Computed values

Task: estimate the r2SCAN+rVV10 result for a-Si₀.₄₇₃C₀.₂₃₁N₀.₂₉₇:H (9 at.% H, 2.811 g/cm3) (remark: a learned potential made the glass).
Answer: pressure -6.3 GPa